Computed values

r2SCAN predicts that Ag2HgSnSe4 (space group I-42m) has a crystallographic density D_x of 6.264 g/cc, an average nearest-neighbor distance of 2.603 Å, a lattice parameter a of 6.037 Å, a cell parameter along the c axis of 12.38 Å and an average distance from Ag to its 4 nearest neighbors of 2.639 Å. As measured, Ag2HgSnSe4 (orthorhombic, Pmn21) has a density of 6.523 g/cm³ (calculated from X-ray data). PET-OMat-S+D3(BJ) (machine-learned potential) gives ordered In0.5Al0.5P (space group P-4m2) (under biaxial strain of +3% in the (001) plane) an average volume per atom of 23.2 Å³/atom.